We ran transition-state theory on PBEsol with r2SCAN+rVV10's prefactor on a single Bi adatom at an A step (with a square microfacet) of Cu(111) (remark: the same calculation in r2SCAN+rVV10 missed its lab check on barriers) and found that its jump rate per path parallel to the step at its foot, 25 °C is 7.2e+07 s⁻¹, its jump rate per path parallel to the step at its foot, 100 °C is 5.4e+08 s⁻¹, its jump rate per path parallel to the step at its foot, 250 °C is 5.3e+09 s⁻¹ and its jump rate per path parallel to the step at its foot, 400 °C is 1.9e+10 s⁻¹.
We ran transition-state theory on r2SCAN+rVV10 on Au/Ir(111) (single adatom, B step, triangular microfacet) (remark: this method missed its lab check on barriers; the program warned about an electronic state) and found that its jump rate per path parallel to the step at its foot, 25 °C is 14000 s⁻¹, its jump rate per path parallel to the step at its foot, 100 °C is 570000 s⁻¹, its jump rate per path parallel to the step at its foot, 250 °C is 3.9e+07 s⁻¹ and its jump rate per path parallel to the step at its foot, 400 °C is 4.1e+08 s⁻¹.
We ran transition-state theory on r2SCAN+rVV10 with PBEsol's prefactor on Zr/Hf(0001) (single adatom, B step, triangular microfacet) (remark: this method missed its lab check on barriers; the slab's magnetism may be an artefact; only a scale, as the barrier is under 3 kT) and found that its jump rate per path parallel to the step at its foot, 100 °C is 9.4e+10 s⁻¹, its jump rate per path parallel to the step at its foot, 250 °C is 2.2e+11 s⁻¹ and its jump rate per path parallel to the step at its foot, 400 °C is 3.6e+11 s⁻¹.
We ran transition-state theory on r2SCAN+rVV10 on a single Rh adatom at a densely packed step edge of Al(100) (remark: this method missed its lab check on barriers; the adatom is metastable, as it's lower once it enters or rearranges the surface; the prefactor is assumed, and may be tenfold off) and found that its jump rate per path parallel to the step at its foot, 25 °C is 1.6 s⁻¹, its jump rate per path parallel to the step at its foot, 100 °C is 440 s⁻¹, its jump rate per path parallel to the step at its foot, 250 °C is 270000 s⁻¹ and its jump rate per path parallel to the step at its foot, 400 °C is 9.3e+06 s⁻¹.
When a single Co adatom at a close-packed step of Au(100) is calculated with transition-state theory on RPBE with r2SCAN+rVV10's prefactor (remark: the same calculation in r2SCAN+rVV10 missed its lab check on barriers), the jump rate per path parallel to the step at its foot, 25 °C is 7400 s⁻¹, the jump rate per path parallel to the step at its foot, 100 °C is 430000 s⁻¹, the jump rate per path parallel to the step at its foot, 250 °C is 4.5e+07 s⁻¹ and the jump rate per path parallel to the step at its foot, 400 °C is 5.9e+08 s⁻¹.
When a lone Pd adatom at a square-microfaceted A step on Ag(111) is calculated with transition-state theory on RPBE with r2SCAN+rVV10's prefactor (remark: the same calculation in r2SCAN+rVV10 missed its lab check on barriers), the jump rate per path parallel to the step at its foot, 25 °C is 980000 s⁻¹, the jump rate per path parallel to the step at its foot, 100 °C is 2e+07 s⁻¹, the jump rate per path parallel to the step at its foot, 250 °C is 6.1e+08 s⁻¹ and the jump rate per path parallel to the step at its foot, 400 °C is 4.1e+09 s⁻¹.
We ran transition-state theory on r2SCAN+rVV10 with PBEsol's prefactor on a single Ti adatom at a densely packed step edge of Ta(110) (remark: this method missed its lab check on barriers; functionals disagree on its spin; the slab's magnetism may be an artefact) and found that its jump rate per path parallel to the step at its foot, 25 °C is 2.3e+07 s⁻¹, its jump rate per path parallel to the step at its foot, 100 °C is 2.5e+08 s⁻¹, its jump rate per path parallel to the step at its foot, 250 °C is 3.7e+09 s⁻¹ and its jump rate per path parallel to the step at its foot, 400 °C is 1.7e+10 s⁻¹.